First-principles data

1. unmodified α-Al₂O₃(0001) surface, reaction Al(dmae)* + Hdmae(g) → Al(dmae)2* + H* (on O) (dmae = 2-dimethylaminoethoxide) at a top Al atom (originally bonded to 3 O), 1.37 nm² cell: ωB97M-V//r2SCAN+rVV10 (remark: not checked against measurements; crowded by its periodic images) ligand-uptake reaction energy -3.55 eV
2. H-loss channel forming TiHF⁻ in DEA to gaseous TiH₂F: PBE0-D3(BJ)//ωB97X-D3(BJ) (remark: not checked against measurements; a ground state's spin is unsure) thermochemical threshold at 0 K 1.89 eV
3. wurtzite-type GaN with scandium on 50% of the cation sites, filling adjoining basal planes sequentially, stress-free, Ga24Sc24N48 cell: PBEsol (remark: not checked against measurements) static dielectric constant perpendicular to c at fixed strain 12.02, low-frequency dielectric constant for E ∥ c, clamped cell 13.37
4. hcp Ru in P63/mmc, V migration by the vacancy mechanism, path: the lowest for long-range travel, on Ru's site, paired with a vacancy of Ru: PBEsol (remark: a rival form or path lies close; this method missed its lab check) pressure derivative of the migration barrier, dE_m/dP 1.9 Å^3, dE_m/dε for in-plane biaxial strain, (001) plane (ε > 0 in tension) -71 meV/%, minimum strain derivative of the migration barrier over orientations, uniaxial stress along [100] (tensile strain positive) -62 meV/%, max. dE_m/dε over orientations (uniaxial stress ∥ [100], tensile ε > 0) 23 meV/%
5. a-SiO₂ with 4.1 surface OH sites per nm², band of the Si-O stretch of OH bonded to Si (mixed with the motion of the slab's own bonds; the lower in wavenumber of 2 such; one mode per cell) at the reacting site after the step O-H* + SiMe2(NMe2)2 → O-SiMe(NMe2)2* + CH4, 1.5 nm² cell: rev-vdW-DF2 (remark: one small patch, and a learned potential made the glass; the product may have lower forms) average length of the stretching bonds 1.638 Å
6. gaseous GeHCl, name: chlorogermylene: B2GP-PLYP-D3(BJ)//ωB97X-D3(BJ) (remark: not checked against measurements) IP_ad 9.31 eV, EA_vert 1.07 eV, adiabatic EA 1.25 eV, anion vertical electron detachment energy (VEDE) 1.37 eV
7. reaction MoO2(acac)2(g) + 6 SiH(CH3)3(g) → Mo(s) + 6 Si(CH3)3(OH)(g) + 5/2 CHCCCH(g) + 9/2 H2(g), acac: acetylacetonate: RPBE//rev-vdW-DF2 (remark: this method missed its lab check, putting depositions too far uphill) ΔE_elec of reaction 6.28 eV, free energy change of the reaction at 200 °C, 1 bar of each gas 0.97 eV, free energy change of the reaction at 300 °C, 1 bar of each gas 0.02 eV, free energy change of the reaction at 400 °C, 1 bar of each gas -0.96 eV
8. CuAl in C2/m, #12, substitutional Al on the Cu sublattice paired with a single Cu vacancy, cell with β = 125°: PBEsol (remark: not checked against measurements) binding energy Eb (energy cost of separating the pair) for Cu vacancy and Al on Cu's site 0.11 eV